crystal & symmetry & functional & N(E) within ~0.2 eV of EF [states/eV per atom] \\
\hline
Ta2PdS6 & C2/m & rev-vdW-DF2 & 0.130 \\